Computed values

Pb2HfTiO6 [P4mm], -1% biaxial strain in the (001) plane by PBE => V/N 13.9 Å³ per atom